DFT results

Calculations on M-NdTaO<sub>4</sub> with HSE06 (remark: 4f levels left out) yield a calculated smallest direct gap of 6.00 eV.

With HSE06, we obtain for ThAl4C4 (space group I4/m) a calculated smallest direct gap of 0.84 eV.

Calculations on LiAuO<sub>2</sub> (space group #98) with r2SCAN+rVV10 yield a calculated smallest direct gap of 2.01 eV.

With r2SCAN+rVV10, we obtain for CdBrCl (space group #14) a calculated smallest direct gap of 3.86 eV.

With HSE06, we obtain for LiGaI<sub>2</sub> (space group #141) a calculated smallest direct gap of 2.34 eV.

With HSE06, we obtain for CuBeBr3 (space group C2/m) a calculated smallest direct gap of 4.24 eV.

With HSE06, we obtain for Na3VO4 (space group P-421c) a calculated smallest direct gap of 5.21 eV.

Calculations on Y<sub>4</sub>Te<sub>3</sub>S<sub>4</sub> (space group #12) with HSE06 yield a calculated smallest direct gap of 1.65 eV.

With HSE06, we obtain for Sr<sub>2</sub>MgO<sub>2</sub>Cl<sub>2</sub> (space group #139) a calculated smallest direct gap of 5.65 eV.

With r2SCAN+rVV10, we obtain for sulvanite-type Cu<sub>3</sub>TaS<sub>4</sub> a calculated smallest direct gap of 2.50 eV.

With r²SCAN, we obtain for CuGaCl4 (space group P-42c) a calculated smallest direct gap of 2.85 eV.

Calculations on BaGaSnF<sub>7</sub> (space group #2) with r²SCAN yield a calculated smallest direct gap of 4.16 eV.

Calculations on Tl2CuGaS3 (space group Cm) with HSE06+D3 yield a calculated smallest direct gap of 1.60 eV, a volumetric mass density of 6.35 g/cc and a formation energy with respect to competing phases of 149 meV atom⁻¹.

With r²SCAN, we obtain for CaBeF<sub>4</sub> (space group #180) a calculated smallest direct gap of 8.24 eV.

With HSE06, we obtain for LaZn<sub>3</sub>P<sub>3</sub> (space group #62) a calculated smallest direct gap of 0.70 eV.

With HSE06, we obtain for RbSiHS (space group #11) a calculated smallest direct gap of 1.96 eV.